Calculated properties

* Sc₂CuCsS₄ [Cmcm, orthorhombic]: r2SCAN shifted to the HSE06 gap calculated blueshift of the absorption onset from the bandgap 0.12 eV, direct optical absorption onset E_onset at 10 μm⁻¹ 2.83 eV, α at 589 nm (direct transitions only) 1.9 per μm, ideal solar cell efficiency for a 0.5 μm thick absorber with direct absorption only 20.0 %
* NpSc₂Tl₂S₆ [C2/m, monoclinic]: r2SCAN+rVV10 shifted to the HSE06 gap calculated blueshift of the absorption onset from the bandgap 0.36 eV, direct optical absorption onset E_onset at 10 μm⁻¹ 3.04 eV, α at 589 nm (direct transitions only) 0.00 per μm, ideal solar cell efficiency for a 0.5 μm thick absorber with direct absorption only 11.8 %
* CrGaIn₂Cl₆ [R3̄, rhombohedral]: r2SCAN+U+rVV10 shifted to the HSE06 gap calculated blueshift of the absorption onset from the bandgap 0.31 eV, direct optical absorption onset E_onset at 10 μm⁻¹ 3.04 eV, α at 589 nm (direct transitions only) 0.00 per μm, ideal solar cell efficiency for a 0.5 μm thick absorber with direct absorption only 7.0 %
* Ag₂BaSiTe₂S₂ [C2, monoclinic]: r2SCAN+rVV10 shifted to the HSE06 gap calculated blueshift of the absorption onset from the bandgap 0.99 eV, direct optical absorption onset E_onset at 10 μm⁻¹ 3.03 eV, α at 589 nm (direct transitions only) 0.54 per μm, ideal solar cell efficiency for a 0.5 μm thick absorber with direct absorption only 12.3 %
* MgPbCsCl₆ [P312, trigonal]: r2SCAN+rVV10 shifted to the HSE06 gap calculated blueshift of the absorption onset from the bandgap 0.16 eV, direct optical absorption onset E_onset at 10 μm⁻¹ 2.21 eV, α at 589 nm (direct transitions only) 2.4 per μm, ideal solar cell efficiency for a 0.5 μm thick absorber with direct absorption only 6.6 %
* LaAuS2 [C2/m]: r2SCAN+rVV10 shifted to the HSE06 gap calculated blueshift of the absorption onset from the bandgap 0.60 eV, direct optical absorption onset E_onset at 10 μm⁻¹ 3.20 eV, α at 589 nm (direct transitions only) 0.00 per μm, ideal solar cell efficiency for a 0.5 μm thick absorber with direct absorption only 5.8 %
* UFeNaN₃ [P2₁/m, monoclinic]: r2SCAN shifted to the HSE06 gap calculated blueshift of the absorption onset from the bandgap 0.08 eV, direct optical absorption onset E_onset at 10 μm⁻¹ 2.56 eV, α at 589 nm (direct transitions only) 0.00 per μm, ideal solar cell efficiency for a 0.5 μm thick absorber with direct absorption only 14.5 %
* AlHg₂AgTe₄ [I4̄2m, tetragonal]: r2SCAN+rVV10 shifted to the HSE06 gap calculated blueshift of the absorption onset from the bandgap 0.05 eV, direct optical absorption onset E_onset at 10 μm⁻¹ 2.03 eV, α at 589 nm (direct transitions only) 12 per μm, ideal solar cell efficiency for a 0.5 μm thick absorber with direct absorption only 29.3 %
* LiCl₂ [P1̄, triclinic]: r2SCAN+rVV10 shifted to the HSE06 gap calculated blueshift of the absorption onset from the bandgap 0.00 eV, direct optical absorption onset E_onset at 10 μm⁻¹ 4.23 eV, α at 589 nm (direct transitions only) 0.00 per μm, ideal solar cell efficiency for a 0.5 μm thick absorber with direct absorption only 0.0 %
* TiI₂Cl [Amm2, orthorhombic]: r2SCAN+U+rVV10 shifted to the HSE06 gap calculated blueshift of the absorption onset from the bandgap 0.05 eV, direct optical absorption onset E_onset at 10 μm⁻¹ 2.83 eV, α at 589 nm (direct transitions only) 0.00 per μm, ideal solar cell efficiency for a 0.5 μm thick absorber with direct absorption only 15.4 %
* Cu₃RbS₂ [C2/m, monoclinic]: r2SCAN shifted to the HSE06 gap calculated blueshift of the absorption onset from the bandgap 0.13 eV, direct optical absorption onset E_onset at 10 μm⁻¹ 2.84 eV, α at 589 nm (direct transitions only) 2.7 per μm, ideal solar cell efficiency for a 0.5 μm thick absorber with direct absorption only 25.8 %
* Nb₆SI₉ [P1̄, triclinic]: r2SCAN+rVV10 shifted to the HSE06 gap calculated blueshift of the absorption onset from the bandgap 0.03 eV, direct optical absorption onset E_onset at 10 μm⁻¹ 1.35 eV, α at 589 nm (direct transitions only) 11 per μm, ideal solar cell efficiency for a 0.5 μm thick absorber with direct absorption only 31.1 %
* LaCaSbTe [R3m, rhombohedral]: r2SCAN+rVV10 shifted to the HSE06 gap calculated blueshift of the absorption onset from the bandgap 0.71 eV, direct optical absorption onset E_onset at 10 μm⁻¹ 1.73 eV, α at 589 nm (direct transitions only) 20 per μm, ideal solar cell efficiency for a 0.5 μm thick absorber with direct absorption only 13.1 %
* RbRh(PO4)2 [C2/m]: r2SCAN shifted to the HSE06 gap calculated blueshift of the absorption onset from the bandgap 0.01 eV, direct optical absorption onset E_onset at 10 μm⁻¹ 1.15 eV, α at 589 nm (direct transitions only) 44 per μm, ideal solar cell efficiency for a 0.5 μm thick absorber with direct absorption only 32.2 %
* AgLi₂GeF₈ [Cmmm, orthorhombic]: r2SCAN shifted to the HSE06 gap calculated blueshift of the absorption onset from the bandgap 0.02 eV, direct optical absorption onset E_onset at 10 μm⁻¹ 3.08 eV, α at 589 nm (direct transitions only) 0.00 per μm, ideal solar cell efficiency for a 0.5 μm thick absorber with direct absorption only 1.7 %
* TcNiAcO₆ [P312, trigonal]: r2SCAN+U shifted to the HSE06 gap calculated blueshift of the absorption onset from the bandgap 0.03 eV, direct optical absorption onset E_onset at 10 μm⁻¹ 2.00 eV, α at 589 nm (direct transitions only) 15 per μm, ideal solar cell efficiency for a 0.5 μm thick absorber with direct absorption only 31.6 %
* KMo₂P₄O₁₄ [P1̄, triclinic]: r2SCAN+U shifted to the HSE06 gap calculated blueshift of the absorption onset from the bandgap 0.50 eV, direct optical absorption onset E_onset at 10 μm⁻¹ 3.62 eV, α at 589 nm (direct transitions only) 0.00 per μm, ideal solar cell efficiency for a 0.5 μm thick absorber with direct absorption only 10.5 %
* ordered W₀.₅Mo₀.₅Se₂ [P6̄m2, hexagonal]: r2SCAN+rVV10 shifted to the HSE06 gap calculated blueshift of the absorption onset from the bandgap 0.47 eV, direct optical absorption onset E_onset at 10 μm⁻¹ 2.01 eV, α at 589 nm (direct transitions only) 13 per μm, ideal solar cell efficiency for a 0.5 μm thick absorber with direct absorption only 20.3 %
* BiTlRa [P3m1, trigonal]: r2SCAN shifted to the HSE06 gap with spin–orbit coupling calculated blueshift of the absorption onset from the bandgap 0.09 eV, direct optical absorption onset E_onset at 10 μm⁻¹ 0.52 eV, α at 589 nm (direct transitions only) 49 per μm, ideal solar cell efficiency for a 0.5 μm thick absorber with direct absorption only 3.9 %
* IrSrBa₃O₆ [R3̄c, rhombohedral]: r2SCAN shifted to the HSE06 gap calculated blueshift of the absorption onset from the bandgap 0.12 eV, direct optical absorption onset E_onset at 10 μm⁻¹ 1.57 eV, α at 589 nm (direct transitions only) 0.26 per μm, ideal solar cell efficiency for a 0.5 μm thick absorber with direct absorption only 17.1 %
* AuLaSrSeS₂ [Cmcm, orthorhombic]: r2SCAN+rVV10 shifted to the HSE06 gap calculated blueshift of the absorption onset from the bandgap 0.07 eV, direct optical absorption onset E_onset at 10 μm⁻¹ 3.26 eV, α at 589 nm (direct transitions only) 0.00 per μm, ideal solar cell efficiency for a 0.5 μm thick absorber with direct absorption only 12.1 %
* Fe₂Ti₃NbP₆O₂₄ [P1, triclinic]: r2SCAN+U shifted to the HSE06 gap calculated blueshift of the absorption onset from the bandgap 0.00 eV, direct optical absorption onset E_onset at 10 μm⁻¹ 1.48 eV, α at 589 nm (direct transitions only) 1.5 per μm, ideal solar cell efficiency for a 0.5 μm thick absorber with direct absorption only 23.1 %
* RuLaH₅ [Immm, orthorhombic]: r2SCAN shifted to the HSE06 gap calculated blueshift of the absorption onset from the bandgap 0.62 eV, direct optical absorption onset E_onset at 10 μm⁻¹ 3.76 eV, α at 589 nm (direct transitions only) 0.00 per μm, ideal solar cell efficiency for a 0.5 μm thick absorber with direct absorption only 12.5 %
* MoBi₁₄O₂₄ [I4/m, tetragonal]: r2SCAN shifted to the HSE06 gap with spin–orbit coupling calculated blueshift of the absorption onset from the bandgap 0.19 eV, direct optical absorption onset E_onset at 10 μm⁻¹ 1.00 eV, α at 589 nm (direct transitions only) 4.5 per μm, ideal solar cell efficiency for a 0.5 μm thick absorber with direct absorption only 17.3 %